Compound; Symmetry; System; Theory; Result; measured
ZnMn₂O₄; I4₁/amd, No. 141; transition: Néel; r2SCAN+U fit to orders; paramagnetic Curie temperature θ_p by total-energy mapping of magnetic orders -186 K; Curie-Weiss temperature = -450 K
Rb₃CdInCl₆; R-3c, No. 167; -; r2SCAN+rVV10; formation enthalpy -1.8 eV/atom; -
tetragonal BaO2; I4/mmm; -; PBE; formation enthalpy -1.9 eV/atom; formation enthalpy = -629.7 kJ/mol (298 K)
NaGaSe₂; I-42d, No. 122; -; r2SCAN+rVV10; formation enthalpy -1.0 eV/atom; -
elpasolite Rb₂NaCuF₆; -; -; r2SCAN; volume 15 Å³ per atom; -
LiTl2FeCl6; P4/mbm; transition: Néel; r2SCAN linear response; "Curie-Weiss temperature from linear response -496 K; spin-wave bandwidth (linear response) 58 meV; spin-wave velocity (linear response) 29.9 km/s"; -
NbCoP; Pnma, No. 62; -; r2SCAN; "magnetocrystalline anisotropy field from self-consistent r2SCAN calculations 5.3 T; dimensionless magnetic hardness calculated self-consistently with r²SCAN 3.34; upper bound on (BH)_max from self-consistent r2SCAN 11 kJ/m³; μ_0M (r2SCAN) 0.24 T"; -
BaMn₂P₂; I4/mmm, No. 139; -; r2SCAN; bulk modulus K 55 GPa; -
NiSe₄S₂Br₂; P-1, No. 2; -; r2SCAN+rVV10; "calculated density 4.37 g/cm^3; formation energy ΔE_cp relative to the most competing phases 102 meV/atom; E_coh per atom 2.89 eV/atom"; -
Ag₂Te; P-3m1, No. 164; -; PBE; net magnetization 0.0 μB/atom; -
Ba₃Bi₂O₇; I4/mmm, No. 139; -; r2SCAN; "calculated density 7.37 g/cm^3; E_coh per atom 4.67 eV/atom; DOS at E_F 0.15 per eV per atom"; -
Li₃CaAsTe; Pmc2₁, No. 26; -; HSE06; calculated smallest direct band-gap energy E_g,dir 2.58 eV; -
BaCu₂SiP₃; P4₂/mmc, No. 131; -; r2SCAN; formation enthalpy -0.6 eV/atom; -
AgAlS₂; P3m1, No. 156; -; r2SCAN; bulk modulus K 84 GPa; -
Be₂(BO₃)Br; R3, No. 146; -; r2SCAN+rVV10; "calculated density 2.65 g/cm^3; E_coh per atom 5.92 eV/atom"; -
MgNiPt2O6; Cmmm; -; r2SCAN+U; "calculated density 8.93 g/cm^3; formation energy ΔE_cp relative to the most competing phases 12 meV/atom"; -